According to LDA, AlGaTe₃ [#9] (+2% equibiaxial strain in (100), other strain components zero) has an energy relative to the unstrained structure of 4.948 meV atom⁻¹ and a mean in-plane stress (negative in compression) of 1.318 GPa.
At the AM05 level, Pb₅S₂Se₃ [#139] (remark: without LO-TO splitting) shows a top zone-centre optical mode of 193 cm^-1.